Computed values

With SevenNet-0 (machine-learned potential), we obtain for a neutral vacancy on the nickel sublattice (VNi) in B20 NiSi (nickel-rich, 32 atoms/cell) a ΔE_f of 0.78 eV.
With r²SCAN, we obtain for the (11-20) surface of PtSTe (P3m1) (3.8 Å film) an ionization energy of 4.89 eV.
Calculations on a (100)-oriented surface of Mg4ZnO5 (C2/m) (d_slab = 8.6 Å) with GGA-PBEsol yield an ionization energy of 4.37 eV.
With rVV10, we obtain for B2 YIn (Pm-3m) a density of states within about 0.4 eV of the Fermi energy of 0.649 states/eV per atom, a Voigt–Reuss–Hill shear modulus of 21.82 GPa, a VRH Young's modulus of 58.16 GPa, a single-crystal elastic constant C11 of 66.94 GPa, a single-crystal elastic constant C12 of 53.52 GPa and a single-crystal elastic constant C44 of 45.37 GPa.